First-principles data

NaAsS2 (No. 14) by rVV10 => enthalpy of formation -0.66 eV/atom